- SnCa3 (P63/m, hexagonal): PBEsol elastic constant C33 68.83 GPa, elastic constant C44 25.24 GPa, Poisson's ratio (Hill average) 0.213, longitudinal speed of sound in a polycrystal 4.018 km/s, transverse speed of sound in a polycrystal 2.426 km/s, elastic Debye temperature 255.7 K
- AgNbHf (P4/nmm, tetragonal): PBEsol elastic constant C33 206.7 GPa, elastic constant C44 65.00 GPa, Poisson's ratio (Hill average) 0.321, longitudinal speed of sound in a polycrystal 4.423 km/s, transverse speed of sound in a polycrystal 2.273 km/s, elastic Debye temperature 287.4 K